Simulation summary

SiC (F-43m), P on Si's site at the coherent twin boundary on (111), rotational twin, charge state +1 by DFT-r2SCAN → Bader charge of P (on the site nearest the fault plane) 2.46 e, distance from P to its nearest atom (on the site nearest the fault plane) 1.824 Å, Bader charge of P (far from the fault) 2.50 e, distance from P to its nearest atom (far from the fault) 1.823 Å
zinc-blende GaP (F-43m), N on P's site, charge 0, atom: P with 4 Ga at 2.36 Å, 5.4 Å from the defect by DFT-r2SCAN → Bader charge of P (ground state) -0.80 e, change in the Bader charge of P (from the perfect crystal) 0.00 e
gaseous (tert-butyl)phosphine (PH2(tBu)), P atom (bonded to 2 H and C), isolated-molecule calculation by r2SCAN on r2SCAN+rVV10 geometries → Bader charge of P (ground state) 1.31 e, Bader charge of P (with the core hole, counting its charge) 0.36 e
wurtzite GaN (P63mc), P on N's site next to a vacancy of N, charge +1, atom: P with 4 Ga at 2.21 to 2.23 Å, part of the defect by DFT-r2SCAN → Bader charge of P (ground state) -1.02 e
clean InP(110) slab, surface P atom (bonded to 3 In, and to Hf of the adsorbate; 0.3 Å below the adsorbate-free surface's top heavy atom) beside the adsorbed product of the step HfCl4 → HfCl3* + Cl*, adsorbate coverage of 0.68 per nm² by r2SCAN on r2SCAN+rVV10 geometries (remark: the product may have lower forms) → Bader charge of P (ground state) -1.12 e, Bader charge of P (with the core hole, counting its charge) -1.04 e
CuAl2 (I4/mcm), interstitial P, another low site, P next to 5 Al and 2 Cu, host Al displaced off the lattice sites, 1.54 Å from the nearest ideal Al site by DFT-r2SCAN → Bader charge of P -2.16 e, Bader volume of P 23.5 Å³
an extra P atom in amorphous WN, relaxed from the largest voids, mean over sites by DFT-r2SCAN (remark: a learned potential made the glass) → Bader charge of P (at the easiest hop's saddle) -0.08 e, Bader volume of P (at the easiest hop's saddle) 15.1 Å³, magnetic moment of P (at the easiest hop's saddle) 0.0 μB, distance from P to its nearest atom (at the easiest hop's saddle) 2.15 Å
clean RuAl(110) slab, P atom (bonded to 3 Cl, and to Ru of the surface) of intact adsorbed PCl3, adsorbate coverage of 1.00 per nm² by r2SCAN on r2SCAN+rVV10 geometries (remark: at best metastable, as a reacted form is lower) → Bader charge of P (ground state) 1.27 e, Bader charge of P (with the core hole, counting its charge) 0.48 e, adsorbate's gain of Bader electrons with the core hole (which overstates the charge transfer) 1.14
InAs (F-43m), P on As's site at the intrinsic stacking fault on (111), charge 0 by r2SCAN (VASP) → Bader charge of P (on the site nearest the fault plane) -0.8 e, shortest P-In distance (on the site nearest the fault plane) 2.598 Å, displacement of P off its site (on the site nearest the fault plane) 0.00 Å, Bader charge of P (far from the fault) -0.8 e, shortest P-In distance (far from the fault) 2.597 Å, displacement of P off its site (far from the fault) 0.00 Å